formula, case, theory, remark, "initial-state average ICOHP of the back bonds to Nb left unbroken, for surface Nb that gains 1 added O neighbours [eV]", "back-bond strength as mean ICOHP after modification, intact Nb–Nb bonds of surface Nb bonded to 1 added O [eV]"
Nb(110) + 1.1 O/nm² (adsorbed on the bare surface), surface area of 0.92 nm² per cell, r2SCAN+rVV10, from a provisional projection, -2.13, -1.82